Simulation summary

titanium nitride (Ti$_{3}$N$_{4}$) (No. 166), with the lattice vectors of Hf$_{3}$N$_{4}$ by PET-OMAD-S (machine-learned potential) => softest optical mode frequency at q = 0 (negative if unstable) -294.2 1/cm
Ge$_{2}$ClF$_{5}$ (No. 107) by GW (G0W0 from r2SCAN) => calculated smallest direct gap 6.302 eV
Li-Mg-Sc-Pt compound LiMg$_{3}$Sc$_{4}$Pt$_{4}$ (No. 2) by r²SCAN => crystallographic density D$_{x}$ 7.889 g/cc, average nearest-neighbor distance 2.730 angstrom, unit-cell parameter a 5.100 angstrom, cell parameter along the b axis 6.977 angstrom, lattice parameter c 6.983 angstrom, mean bond length at the Mg site for 12-fold coordination 2.947 angstrom
Ag$_{2}$HgSiOTe$_{3}$ (No. 8) by HSE06 => heat of formation -0.43 eV atom⁻¹